Computed values

bare Ir(111), aniline adsorbed, 1.02 nm² cell by r2SCAN+rVV10 -> nearest-neighbour distance from the molecule's C to surface Ir 2.15 angstrom, nearest-neighbour distance from the molecule's N to surface Ir 2.20 angstrom, adsorption-induced strain of the molecule's most stretched C–C bond 7 %, net QTAIM (Bader) charge of the adsorbed species -0.09 e